Computed values

| Crystal | System | Functional | Remark | Result |
|---|---|---|---|---|
| w-Al0.75Sc0.25N:Y with Y at 12.5% of cation sites | stress-free, one quasi-random Al30Sc12Y6N48 cell, single domain | DFT-PBEsol | not checked against measurements | piezoelectric constant e33 2.75 C/m²; piezoelectric constant e31 -0.79 C/m²; piezoelectric constant e15 -0.28 C/m²; piezoelectric constant e31,f of a clamped film -2.69 C/m² |
| wurtzite AlN with Be on 2.08% of the cation sites and O on 2.08% of the anion sites | stress-free, one quasi-random Al47BeN47O cell, single domain | DFT-PBEsol | not checked against measurements | piezoelectric constant e33 1.60 C/m²; piezoelectric constant e31 -0.60 C/m²; piezoelectric constant e15 -0.32 C/m²; piezoelectric constant e31,f of a clamped film -1.08 C/m² |
| polar orthorhombic (Pca21) ZrO2 with In on 3.12% of the cation sites and Nb on 3.12% of the cation sites | stress-free, one quasi-random Zr30InNbO64 cell, single domain, axis 1 the long one and 3 along the polarization as counted from fluorite | DFT-r2SCAN | not checked against measurements | piezoelectric constant e33 -1.54 C/m²; piezoelectric constant e31 -2.25 C/m²; piezoelectric constant e32 -1.97 C/m²; piezoelectric constant e15 -0.34 C/m²; piezoelectric constant e24 0.74 C/m² |
| wurtzite Al0.75Sc0.25N with silicon substituted on 6.25% of cation sites and a compensating cation-vacancy concentration of 2.08% of cation sites | stress-free, one quasi-random Al32Sc12Si3N48 cell, single domain | DFT-HSE06 | not checked against measurements | piezoelectric constant e33 2.23 C/m²; piezoelectric constant e31 -0.58 C/m²; piezoelectric constant e15 -0.27 C/m²; piezoelectric constant e31,f of a clamped film -1.68 C/m² |
| wurtzite GaN alloyed with Mg and Ti at 16.7% and 16.7% of the cation sites, respectively | stress-free, one quasi-random Ga32Mg8Ti8N48 cell, single domain | DFT-HSE06 | not checked against measurements | piezoelectric constant e33 1.08 C/m²; piezoelectric constant e31 -0.40 C/m²; piezoelectric constant e15 -0.21 C/m²; piezoelectric constant e31,f of a clamped film -0.80 C/m² |
| polar orthorhombic (Pca21) Hf0.5Zr0.5O2 with Y on 3.12% of the cation sites, Ga on 3.12% of the cation sites and compensating vacancies on 1.56% of the O sites | stress-free, one quasi-random Hf15Zr15YGaO63 cell, single domain, axis 1 the long one and 3 along the polarization as counted from fluorite | DFT (LDA) | not checked against measurements | piezoelectric constant e33 -1.29 C/m²; piezoelectric constant e31 -0.66 C/m²; piezoelectric constant e32 -1.32 C/m²; piezoelectric constant e15 -0.03 C/m²; piezoelectric constant e24 0.84 C/m² |
| wurtzite Al0.75Sc0.25N alloyed with Mg and Si at 4.17% and 4.17% of the cation sites, respectively | stress-free, one quasi-random Al32Sc12Si2Mg2N48 cell, single domain | DFT-HSE06 | not checked against measurements | piezoelectric constant e33 2.26 C/m²; piezoelectric constant e31 -0.70 C/m²; piezoelectric constant e15 -0.27 C/m²; piezoelectric constant e31,f of a clamped film -1.90 C/m² |
| polar orthorhombic (Pca21) HfO2 with Sn on 3.12% of the cation sites and uncompensated vacancies on 1.56% of the O sites | stress-free, one quasi-random Hf31SnO63 cell, single domain, axis 1 the long one and 3 along the polarization as counted from fluorite | DFT (LDA) | not checked against measurements | piezoelectric constant e33 -1.39 C/m²; piezoelectric constant e31 -1.32 C/m²; piezoelectric constant e32 -1.47 C/m²; piezoelectric constant e15 -0.19 C/m²; piezoelectric constant e24 0.70 C/m² |
| wurtzite GaN with Sc on 41.7% of the cation sites, with the dopants filling whole columns along c | stress-free, Ga28Sc20N48 cell, single domain | DFT-r2SCAN | not checked against measurements | piezoelectric constant e33 1.85 C/m²; piezoelectric constant e31 -0.52 C/m²; piezoelectric constant e15 -0.23 C/m²; piezoelectric constant e31,f of a clamped film -1.57 C/m² |
| polar orthorhombic (Pca21) HfO2 with Sc on 6.25% of the cation sites and compensating vacancies on 1.56% of the O sites | (111) film at -3% biaxial strain, one quasi-random Hf30Sc2O63 cell, single domain, axis 1 the long one and 3 along the polarization as counted from fluorite | DFT-PBEsol | not checked against measurements | piezoelectric constant e33 -1.75 C/m²; piezoelectric constant e31 -0.79 C/m²; piezoelectric constant e32 -1.48 C/m²; piezoelectric constant e15 -0.06 C/m²; piezoelectric constant e24 0.75 C/m² |
| wurtzite GaN alloyed with Mg and Ta at 4.17% and 2.08% of the cation sites, respectively | stress-free, one quasi-random Ga45Mg2TaN48 cell, single domain | DFT-HSE06 | not checked against measurements | piezoelectric constant e33 0.83 C/m²; piezoelectric constant e31 -0.41 C/m²; piezoelectric constant e15 -0.28 C/m²; piezoelectric constant e31,f of a clamped film -0.63 C/m² |
| polar orthorhombic (Pca21) ZrO2 with Ce on 6.25% of the cation sites | (111) film at -3% biaxial strain, one quasi-random Zr30Ce2O64 cell, single domain, axis 1 the long one and 3 along the polarization as counted from fluorite | r²SCAN+rVV10 | not checked against measurements | piezoelectric constant e33 -2.95 C/m²; piezoelectric constant e31 -1.19 C/m²; piezoelectric constant e32 -2.39 C/m²; piezoelectric constant e15 -0.08 C/m²; piezoelectric constant e24 0.85 C/m² |
| wurtzite GaN alloyed with Ca and Zr at 8.33% and 8.33% of the cation sites, respectively | (0001) film at 0% biaxial strain, one quasi-random Ga40Ca4Zr4N48 cell, single domain | DFT-PBEsol | not checked against measurements | piezoelectric constant e33 1.12 C/m²; piezoelectric constant e31 -0.46 C/m²; piezoelectric constant e15 -0.31 C/m²; piezoelectric constant e31,f of a clamped film -0.88 C/m² |
| w-BeO:Zn with Zn at 4.17% of cation sites | stress-free, one quasi-random Be46Zn2O48 cell, single domain | DFT-PBEsol | not checked against measurements | piezoelectric constant e33 0.41 C/m²; piezoelectric constant e31 -0.25 C/m²; piezoelectric constant e15 -0.10 C/m²; piezoelectric constant e31,f of a clamped film -0.33 C/m² |
| polar orthorhombic (Pca21) ZrO2 with Ba on 3.12% of the cation sites and compensating vacancies on 1.56% of the O sites | (001) film at -2% biaxial strain, one quasi-random Zr31BaO63 cell, single domain, axis 1 the long one and 3 along the polarization as counted from fluorite | DFT-r2SCAN | not checked against measurements; functionals disagree widely | piezoelectric constant e33 -0.79 C/m² |
| polar orthorhombic (Pca21) ZrO2 with Ga on 12.5% of the cation sites and Ta on 12.5% of the cation sites | stress-free, one quasi-random Zr24Ga4Ta4O64 cell, single domain, axis 1 the long one and 3 along the polarization as counted from fluorite | r²SCAN+rVV10 | not checked against measurements; linear only in small strains; functionals disagree widely | piezoelectric constant e33 -3.92 C/m² |
| wurtzite ZnO with Mg on 41.7% of the cation sites | stress-free, one quasi-random Zn28Mg20O48 cell, single domain | r²SCAN+rVV10 | not checked against measurements | piezoelectric constant e33 1.50 C/m²; piezoelectric constant e31 -0.66 C/m²; piezoelectric constant e15 -0.47 C/m²; piezoelectric constant e31,f of a clamped film -1.52 C/m² |
| wurtzite AlN with In on 25% of the cation sites, with the dopants filling adjacent basal planes in turn | stress-free, Al36In12N48 cell, single domain | DFT-PBEsol | not checked against measurements | piezoelectric constant e33 1.22 C/m²; piezoelectric constant e31 -0.53 C/m²; piezoelectric constant e15 -0.42 C/m²; piezoelectric constant e31,f of a clamped film -0.89 C/m² |
| wurtzite AlN with In on 33.3% of the cation sites | (0001) film at -1% biaxial strain, one quasi-random Al32In16N48 cell, single domain | DFT (LDA) | not checked against measurements | piezoelectric constant e33 1.19 C/m²; piezoelectric constant e31 -0.69 C/m²; piezoelectric constant e15 -0.48 C/m²; piezoelectric constant e31,f of a clamped film -1.06 C/m² |
| polar orthorhombic (Pca21) Hf0.5Zr0.5O2 with Te on 6.25% of the cation sites | stress-free, one quasi-random Hf15Zr15Te2O64 cell, single domain, axis 1 the long one and 3 along the polarization as counted from fluorite | DFT-HSE06 | not checked against measurements | piezoelectric constant e33 -0.96 C/m²; piezoelectric constant e31 -1.87 C/m²; piezoelectric constant e32 -1.29 C/m²; piezoelectric constant e15 -0.34 C/m²; piezoelectric constant e24 0.57 C/m² |
| HfO2, polar orthorhombic phase (Pca21) | (001) film at 0% biaxial strain, single domain, axis 1 the long one and 3 along the polarization as counted from fluorite | r²SCAN+rVV10 | not checked against measurements | piezoelectric constant e33 -1.40 C/m²; piezoelectric constant e31 -1.56 C/m²; piezoelectric constant e32 -1.44 C/m²; piezoelectric constant e15 -0.23 C/m²; piezoelectric constant e24 0.64 C/m² |
| polar orthorhombic (Pca21) ZrO2 with La on 12.5% of the cation sites and F on 6.25% of the anion sites | stress-free, one quasi-random Zr28La4O60F4 cell, single domain, axis 1 the long one and 3 along the polarization as counted from fluorite | DFT-PBEsol | not checked against measurements | piezoelectric constant e33 -1.29 C/m²; piezoelectric constant e31 -1.49 C/m²; piezoelectric constant e32 -1.32 C/m²; piezoelectric constant e15 -0.21 C/m²; piezoelectric constant e24 0.64 C/m² |
| polar orthorhombic (Pca21) Hf0.5Zr0.5O2 with Sc on 6.25% of the cation sites and compensating vacancies on 1.56% of the O sites | stress-free, one quasi-random Hf15Zr15Sc2O63 cell, single domain, axis 1 the long one and 3 along the polarization as counted from fluorite | r²SCAN+rVV10 | not checked against measurements | piezoelectric constant e33 -1.32 C/m²; piezoelectric constant e31 -1.31 C/m²; piezoelectric constant e32 -1.51 C/m²; piezoelectric constant e15 -0.19 C/m²; piezoelectric constant e24 0.67 C/m² |
| wurtzite GaN with In on 8.33% of the cation sites | (0001) film at +2% biaxial strain, one quasi-random Ga44In4N48 cell, single domain | DFT-r2SCAN | not checked against measurements | piezoelectric constant e33 1.02 C/m²; piezoelectric constant e31 -0.23 C/m²; piezoelectric constant e15 -0.19 C/m²; piezoelectric constant e31,f of a clamped film -0.50 C/m² |